{"formula": "NaBi₅S₈", "sg": "C2/m", "xc": "r2SCAN+rVV10", "lowest optical phonon frequency [1/cm]": 20, "max. Gamma-point phonon frequency (incl. LO/TO splitting) [1/cm]": 326}
{"formula": "Sr2ScNbO6", "sg": "P21/c", "xc": "r2SCAN", "heat of formation [eV per atom]": -3.4}
{"formula": "KBiHgSe3", "sg": "Cmcm", "xc": "r2SCAN+rVV10", "remark": "without LO-TO splitting", "maximum zone-center phonon frequency (no LO-TO splitting) [1/cm]": 183}
{"formula": "H₂B₂P₂O₉", "sg": "C2", "xc": "r2SCAN", "density ρ [g/cc]": 2.53, "atomisation energy per atom [eV per atom]": 5.45}
{"formula": "NaRhO₂", "sg": "R3̄m", "case": "temperature: 300, grain: 20", "xc": "Boltzmann equation in PET-MAD, on a structure that the potential relaxed and DFT didn't", "average κL at room temperature (MLIP, BTE) [W/(m·K)]": 38.17, "κph at room temperature along the most thermally conductive direction, from the BTE using a machine learning potential (MLP) [W/(m·K)]": 52.00, "lowest directional lattice thermal conductivity at room temperature from the Boltzmann transport equation with a machine-learning interatomic potential [W/(m·K)]": 10.51, "κL anisotropy (max/min) at room temperature from the phonon BTE with an ML potential": 4.95, "direction-averaged LTC in the isotopically pure limit at room temperature (MLP-based phonon BTE) [W/(m·K)]": 38.19, "average phonon linewidth as a percentage of frequency at room temperature from a BTE calculation with a machine learning potential (MLP) [%]": 1.2}
{"formula": "cubic Laves phase LaRh₂", "xc": "r2SCAN, from the Fermi surface", "⟨ωp⟩ [eV]": 3.69}
{"formula": "Li₂MgSiS₄", "sg": "I4̄2m", "xc": "LDA", "TD-DFT optical penetration depth δp at λ = 30.4 nm [nm]": 430.9, "TD-DFT optical penetration depth δp at λ = 58.4 nm [nm]": 25.6, "TDDFT reflectance at 30.4 nm [%]": 0.13, "TDDFT reflectance at 58.4 nm [%]": 5.8, "1/e absorption depth at 30.4 nm normalised to that at 58.4 nm": 16.8}
{"formula": "Al₂TeS₄", "sg": "I4/m", "xc": "r2SCAN+rVV10", "density ρ [g/cc]": 3.20, "signed distance to the hull of all other phases (positive above) [meV/atom]": 28, "atomisation energy per atom [eV per atom]": 4.06}
{"formula": "TbNbRu2", "sg": "Fm-3m", "case": "temperature: 300", "xc": "a constant relaxation time in r2SCAN with spin-orbit coupling", "undoped Seebeck coefficient at room temperature [μV K⁻¹]": -7}
{"formula": "Si₃P₂", "sg": "P3m1", "xc": "r2SCAN", "magnetization M [μB per atom]": 0.0}
{"formula": "LiAu₂Al₂", "sg": "P3̄m1", "xc": "r2SCAN", "density ρ [g/cc]": 8.92, "signed distance to the hull of all other phases (positive above) [meV/atom]": -16, "electronic DOS g(EF) [per eV per atom]": 0.21}
{"formula": "PON", "sg": "Ima2", "xc": "PBEsol", "average volume per atom [A^3/atom]": 13}